Formula, Space group, Method, Result
C4H14O6P2Sn, "P21/c, no. 14", r²SCAN+rVV10, hull distance 133 meV per atom; E_coh per atom 4.14 eV per atom; mass density 2.18 g/cm³; formation energy per atom including spin-orbit coupling -0.758 eV per atom
Cs2RbOsO4, C2, r²SCAN, hull distance 6 meV per atom; E_coh per atom 4.19 eV per atom; mass density 5.63 g/cm³; formation energy per atom including spin-orbit coupling -1.495 eV per atom
CuNi2TeO6, P1, r²SCAN+U, hull distance 31 meV per atom; mass density 6.37 g/cm³; formation energy per atom including spin-orbit coupling -1.128 eV per atom
Mn2IBr2F, P3m1, r²SCAN+U+rVV10, hull distance 113 meV per atom; mass density 4.84 g/cm³; formation energy per atom including spin-orbit coupling -1.457 eV per atom